{"formula": "polar orthorhombic O2Zr", "case": "interstitial manganese atom", "xc": "r²SCAN with HSE06 band edges", "ε(+3/+2) − Ev [eV]": 2.61, "Ec − ε(+3/+2) [eV]": 2.88, "ε(+2/+1) − Ev [eV]": 3.35, "Ec − ε(+2/+1) [eV]": 2.14, "ε(+1/0) − Ev [eV]": 4.07, "Ec − ε(+1/0) [eV]": 1.43}